Computed values

At the RPBE//rev-vdW-DF2 level, the reaction Cu(hfac)(vtms)* → Cu(hfac)* + vtms* on Al-terminated θ-CuAl2(001) precovered with 1.6 CH3CH(CH2)CH3 per nm² (1.83 nm² cell, hfac: hexafluoroacetylacetonate, vtms: vinyltrimethylsilane, SiC5H12) (remark: the layer has a lower arrangement that the search missed; the barrier may be too high, as the path starts above the reactants' lowest state; the saddle has no imaginary mode on a rigid slab; the layer rearranges into a lower form than its reference; the clean surface's value is doubtful) shows a transition-state energy relative to that on the clean surface, both referenced to the gas phase of 0.20 eV.

At the optB88-vdW//rev-vdW-DF2 level, the reaction Ir(C2H4)2(Cp)* → Ir(C2H4)2* + (Cp)* on Ir(111) precovered with 5.0 O per nm² (in-plane cell area 1.61 nm²) (remark: the same calculation in rev-vdW-DF2 missed its lab check on clean surfaces' barriers; the clean surface's value is doubtful; the saddle is mainly another motion than the bond's breaking) shows a transition-state energy relative to that on the clean surface, both referenced to the gas phase of 0.39 eV.

At the RPBE//rev-vdW-DF2 level, Si₂Cl₆* → 2 SiCl₃* at the Si-terminated NiSi₂(111) surface covered beforehand by 5.2 CO per square nanometre (in-plane cell area 1.15 nm²) (remark: only an estimate, as no saddle converged; the clean surface's value is doubtful; it binds differently on the clean surface) shows a transition-state energy relative to that on the clean surface, both referenced to the gas phase of 0.31 eV.

According to r2SCAN+rVV10//rev-vdW-DF2, the reaction Si2H6* → 2 SiH3* on Si-terminated tetragonal MoSi2(112) precovered with 1.8 C6H6 per nm² (in-plane cell area 1.65 nm²) (remark: the same calculation in rev-vdW-DF2 missed its lab check on clean surfaces' barriers; the clean surface's cell may differ in width) has a transition-state energy relative to that on the clean surface, both referenced to the gas phase of 0.45 eV.